The (0001) surface of Ca$_{3}$(BO$_{3}$)$_{2}$ (tricalcium borate) [R$\bar{3}$c] was studied in r2SCAN meta-GGA, where its ionization energy equals 5.5 eV. Within the study of doping limits (r2SCAN, against HSE06's band edges), Hf$_{2}$N$_{2}$S [P$\bar{3}$m1] is found to have an n-type doping limit below the conduction band minimum of -0.93 eV, an E$_{pin}$(p-type) − E$_{VBM}$ of 0.06 eV and a doping limit (lesser of n-type and p-type) of -0.93 eV. Within r2SCAN meta-GGA, the (110) surface of ThPtSi [I41md] is found to have a surface energy of 1.5 J/m^2. TiAl$_{8}$C$_{7}$ [R$\bar{3}$m] was studied in r2SCAN meta-GGA, where its cell volume per atom equals 11 A^3/atom.